Q: What does r2SCAN meta-GGA give for ScAl3 [Pm-3m, No. 221] (L12 structure, under a constant hydrostatic pressure of 8 GPa, in tension along [111], other stresses relaxed, stress and strain counted from the hydrostatic state)?
A: The bond length d of the most stretched Al–Al pair at a tensile strain of 27.5% is 3.337 Å, the bond length d of the most stretched Al–Al pair at a tensile strain of 30% is 3.388 Å, the bond length d of the most stretched Al–Al pair at a tensile strain of 32.5% is 3.438 Å and the bond length d of the most stretched Al–Al pair at a tensile strain of 35% is 3.489 Å.

Q: What does r2SCAN meta-GGA give for NbAl3 [I4/mmm] (D022 structure, under a constant hydrostatic pressure of 4 GPa, in tension along [001], other stresses relaxed, stress and strain counted from the hydrostatic state)?
A: The bond length d of the most stretched Al–Al pair at a tensile strain of 12.5% is 3.037 Å and the bond length d of the most stretched Al–Al pair at a tensile strain of 15% is 3.077 Å.

Q: What does r2SCAN meta-GGA give for Al2Pt [Fm-3m, No. 225] (fluorite-type structure, in biaxial tension in (111), equal strains in the plane, free along its normal) (remark: past the first instability in r2SCAN)?
A: The d(Al–Al) of the most stretched bond at a biaxial strain of 20% is 3.494 Å and the d(Al–Al) of the most stretched bond at a biaxial strain of 22% is 3.532 Å.